Calculated properties

r²SCAN+rVV10 run on amorphous Si3N4 with 4.3 NH2 and 4.3 NH per nm², tris(tert-butoxy)(hydroxy)silane adsorbed, 1.16 nm² cell (remark: crowded by its periodic images; one patch of a glass that a learned potential made; the slab has a lower form) finished: shortest distance from the molecule's H to the surface's N = 1.81 Å, shortest distance from the molecule's O to the surface's H = 2.13 Å, elongation of the molecule's most stretched O-H bond on adsorption = 4 %, net Bader charge of the adsorbed molecule = -0.05 e